DFT results

Q: What does derived from HSE06, and from the study of self-trapping (r2SCAN+rVV10, with the carrier's self-interaction removed), with any spin-orbit correction give for MgAl₂Se₄ in #82?
A: The calculated band gap, with any spin-orbit shift, less the depth of the self-trapped hole's level is 2.59 eV.

Task: estimate the r²SCAN result for LaRhSi₃ in #107.
Answer: net moment 0.00 μB per atom

Task: estimate the r²SCAN result for Si2As2H7 in P21/c.
Answer: net moment 0.00 μB per atom

Task: estimate the r²SCAN result for Co₈Zn₃Ge₅ in #221.
Answer: largest atomic moment 0.75 μB, magnetisation 0.32 T, size of the spin polarisation at Fermi level 22 % and lead of parallel spins over the best other order 5 meV per magnetic atom

Q: What does r²SCAN give for In₄GeS₈ in #216?
A: The net moment is 0.00 μB per atom.

Q: What does r2SCAN+rVV10 give for ordered Mg₀.₅Zn₀.₅O in #166?
A: The shear modulus is 96 GPa and the Young's modulus is 244 GPa.

Q: What does HSE06+D3 give for CdZn₈O₈(OH)F in #36?
A: The volume is 11.5 Å³ per atom.

Q: What does r2SCAN+D4 give for RhMoTe4 in C2/m?
A: The net moment is 0.00 μB per atom.

Task: estimate the r2SCAN+rVV10 result for CsNb₁₆Si₄Te₁₆ in #87.
Answer: energy of formation -0.75 eV per atom

Task: estimate the r2SCAN+rVV10 result for Mg₄Se₃Br₂ in #43.
Answer: volume 22.5 Å³ per atom

Q: What does r2SCAN+rVV10 give for Ti₂Bi in #139?
A: The bulk modulus is 80 GPa.

Task: estimate the RPBE result for Ta₅W₁₇GeSb (001) in #107.
Answer: adsorption energy of O by RPBE 0.02 eV